Computed values

Na₉Be₃B₁₀O₂₁(BO₃) [R3, no. 146] by r²SCAN -> optical dielectric constant calculated with r2SCAN 2.26
ordered Ba₀.₂₅Ca₀.₇₅Se [R3̄m, no. 166], temperature: 300, bands: hse06, carriers: holes, doping: 19 by strained cells' levels (r²SCAN, without spin-orbit coupling) -> hole deformation potential 2.3 eV